## Mn occupying Ru sites at a symmetric tilt boundary in CsCl-type RuAl (Σ = 5, boundary plane (210), tilt axis [001]), with 0.84 solute atoms per square nanometre
GGA-PBEsol results
Mn dopant magnetic moment: 2.85 Bohr magnetons

## Mn at the Σ3 (110) twist grain boundary in bcc Mo, substituting for Mo, 2.37 solute atoms per nm²
GGA-PBEsol results
remark: the functionals differ on the solute's moment
Mn dopant magnetic moment: 2.34 Bohr magnetons